DFT results

At the r2SCAN+rVV10 level, the reaction C4H9S* → C4H8 + SH* at a full inhibitor layer of butanethiol (bound by BuSH + OH* → C4H9S* + H2O; 5.7 per nm²) on wurtzite CoO(0001) with 5.7 bridging OH per nm² (a model of cobalt's native oxide) (1.40 nm² cell) (remark: this method missed its lab check on layers' densities and losses; a structure isn't fully relaxed) shows an energy change of reaction, with the products still adsorbed of 0.96 eV, a reaction energy ΔE, products fully separated of 1.23 eV and a desorption energy E_des of the gas-phase product of 0.27 eV. At the HSE06-D3(BJ)//r2SCAN+rVV10 level, the reaction [C4H9S]* + HfCpCl3 → Cl* + [C4H9S]Hf(C5H5)Cl2 (HfCpCl3 = trichloro(cyclopentadienyl)hafnium) at a full inhibitor layer of butanethiol (bound by BuSH + OH* → C4H9S* + H2O; 3.3 per nm²), less one molecule per cell, on amorphous HfO2 with 6.7 OH per 100 Å² of surface (lateral cell area: 1.19 nm²) (remark: not checked against measurements; one patch of a glass that a learned potential made) shows a reaction energy between isolated reactants and isolated products of 0.71 eV. According to optB88-vdW//r2SCAN+rVV10, the reaction MoCl5 → MoCl4* + Cl* at a full inhibitor layer of isopropanol (bound by iPrOH → C3H7O* + ½ H2; 5.0 per nm²) on TiN(100) (clean surface) (lateral cell area: 1.78 nm²) (remark: not checked against measurements; a product has no bond to the surface, and might desorb) has a reaction energy from the separated reactants to the adsorbed products of -2.03 eV. According to rev-vdW-DF2//r2SCAN+rVV10, the reaction Mo(CO)6 → Mo(CO)5* + CO on α-cristobalite SiO2(101) surface with 4.9 Si-H groups per nm² (lateral cell area: 1.63 nm²) (remark: not checked against measurements) has a reaction energy from the separated reactants to the adsorbed products of 0.94 eV, a reaction energy between isolated reactants and isolated products of 1.04 eV and a desorption energy E_des of the gas-phase product of 0.11 eV. At the optB88-vdW//r2SCAN+rVV10 level, the reaction Al(iBu)3 → Al(iBu)2* + iBu* (Al(iBu)3 = triisobutylaluminium) at a full inhibitor layer of aniline (bound by aniline → C6H6N* + ½ H2; 1.9 per nm²) on clean Ru(0001) surface (lateral cell area: 1.57 nm²) (remark: not checked against measurements) shows a reaction energy from the separated reactants to the adsorbed products of -0.99 eV. At the HSE06-D3(BJ)//r2SCAN+rVV10 level, the reaction O-H* + MoCl5 → O-MoCl4* + HCl at a full inhibitor layer of acetic acid (bound by AcOH + OH* → C2H3O2* + H2O; 4.1 per nm²), less one molecule per cell, on amorphous MoO3 surface bearing 4.1 OH groups per square nanometer, a model of the native oxide on Mo metal (lateral cell area: 1.46 nm²) (remark: not checked against measurements; a structure isn't fully relaxed; one patch of a glass that a learned potential made; the reference layer relaxed to a lower form) shows a reaction energy between isolated reactants and isolated products of -0.12 eV. At the optB88-vdW//r2SCAN+rVV10 level, the reaction [C3H4F3S]* + MoCl5 → Cl* + [C3H4F3S]MoCl4* at a full inhibitor layer of CF3C2H4SH (bound by CF3C2H4SH → C3H4SF3* + ½ H2; 6.1 per nm²), less one molecule per cell, on clean W(110) surface (lateral cell area: 1.48 nm²) (remark: not checked against measurements; the reference layer relaxed to a lower form) shows a reaction energy from the separated reactants to the adsorbed products of -2.80 eV and a reaction energy between isolated reactants and isolated products of 0.33 eV. At the optB88-vdW//r2SCAN+rVV10 level, the reaction Ru(tmm)(CO)3 → Ru(tmm)(CO)2* + CO* (Ru(tmm)(CO)3 = tricarbonyl(trimethylenemethane)ruthenium) at a full inhibitor layer of aniline (bound by aniline → C6H6N* + ½ H2; 3.9 per nm²) on clean Cu(100) surface (lateral cell area: 1.01 nm²) (remark: not checked against measurements; a surface atom is drawn up, over an unknown barrier) shows a reaction energy from the separated reactants to the adsorbed products of 1.55 eV. According to r2SCAN+rVV10, the reaction N-H* + MoCl5 → N-MoCl4* + HCl at a full inhibitor layer of butanethiol (bound by BuSH + NH2* → C4H9S* + NH3; 3.4 per nm²), less one molecule per cell, on NH2/H-terminated Si(100)-(2×1) (one of each per dimer, all NH2 on the same side of the dimer row) (lateral cell area: 1.18 nm²) (remark: not checked against measurements) has a reaction energy from the separated reactants to the adsorbed products of -0.32 eV and a reaction energy between isolated reactants and isolated products of 0.02 eV. According to rev-vdW-DF2//r2SCAN+rVV10, the reaction WCl5 → WCl* + Cl* + Cl* + Cl* + Cl* on bare Mo(110) (1.12 nm² cell) (remark: not checked against measurements) has a reaction energy from the separated reactants to the adsorbed products of -7.86 eV. At the rev-vdW-DF2//r2SCAN+rVV10 level, the reaction O-H* + Si(nPr)(OMe)3 → O-Si(nPr)(OMe)2* + MeOH (Si(nPr)(OMe)3 = trimethoxy(propyl)silane) on β-Si3N4(0001) with surface group densities of 6.0 nm⁻² (OH) and 6.0 nm⁻² (NH) (lateral cell area: 1.50 nm²) (remark: not checked against measurements; the slab has a lower form) shows a reaction energy from the separated reactants to the adsorbed products of -0.70 eV, a reaction energy between isolated reactants and isolated products of -0.63 eV and a desorption energy E_des of the gas-phase product of 0.07 eV. According to r2SCAN+rVV10, the reaction O-H* + MoO2(acac)2 → O-MoO2(acac)* + Hacac (MoO2(acac)2 = bis(acetylacetonato)dioxomolybdenum) at a full inhibitor layer of acetylacetone (enol) (bound by Hacac + OH* → C5H7O2* + H2O; 3.6 per nm²), less one molecule per cell, on amorphous Al2O3 with 7.2 OH per 100 Å² of surface (lateral cell area: 1.11 nm²) (remark: not checked against measurements; one patch of a glass that a learned potential made; the inhibitors move aside, over an unknown barrier; the slab has a lower form) has a reaction energy from the separated reactants to the adsorbed products of -0.41 eV and a reaction energy between isolated reactants and isolated products of 0.09 eV. According to r2SCAN+rVV10, the reaction O-H* + Hf(MeCp)2Me(OMe) → O-Hf(MeCp)2Me* + MeOH (Hf(MeCp)2Me(OMe) = methoxo(methyl)bis(methylcyclopentadienyl)hafnium) on amorphous Si2N2O substrate exposing 1.7 NH2, 3.4 OH and 3.4 NH sites per square nanometer (lateral cell area: 1.18 nm²) (remark: not checked against measurements; its edge-sharing tetrahedra may be unusually reactive; one patch of a glass that a learned potential made; the slab has a lower form) has a reaction energy from the separated reactants to the adsorbed products of -0.75 eV, a reaction energy between isolated reactants and isolated products of -0.61 eV and a desorption energy E_des of the gas-phase product of 0.14 eV. According to rev-vdW-DF2//r2SCAN+rVV10, the reaction Mo(C6H6)(C6H6·H)* + H2 → Mo(C6H6·H)(H2)* + C6H6 (with the co-reactant's H-H bond parted) on amorphous Ta2O5 with 4.7 OH per nm², carrying the product of O-H* + Mo(C6H6)2 → O-Mo(C6H6)(C6H6·H)* (1.27 nm² cell) (remark: not checked against measurements; one patch of a glass that a learned potential made; the slab has a lower form) has a reaction energy between isolated reactants and isolated products of 1.09 eV.